r2SCAN predicts that Pt2AuB (R3m) has a principal EFG component Vzz at the Au site of -18.0 ×10²¹ V/m², an Au-site field-gradient asymmetry parameter of 0.00, a modulus of the gold nuclear quadrupole coupling e²Qq/h of 238 MHz and a frequency of the uppermost Au NQR line of 119 MHz.
r2SCAN gives AuMoPt₂ (P4/mmm) a principal EFG component Vzz at the Mo site of 0.62 ×10²¹ V/m², a modulus of the molybdenum nuclear quadrupole coupling e²Qq/h of 0.328 MHz, a frequency of the uppermost Mo NQR line of 0.099 MHz, a principal EFG component Vzz at the Pt site of 3.10 ×10²¹ V/m² and a Pt-site field-gradient asymmetry parameter of 0.00.